First-principles data

Task: estimate the PBE result for HfMoP2 (space group Imm2) (-2.4% uniaxial strain along [001]).
Answer: longest Hf–neighbour distance in the first coordination sphere 2.598 Å and mean strain normal to the load axis 0.673 %